DFT results

Rh on Hf's site in HfZrO4 [Pc] (net spin 1 μB at charge 0 and 0 μB at charge -1) was studied in DFT-HSE06, where its (0/-1) charge transition level above the VBM equals 1.91 eV and its (0/-1) charge transition level below the CBM equals 3.71 eV.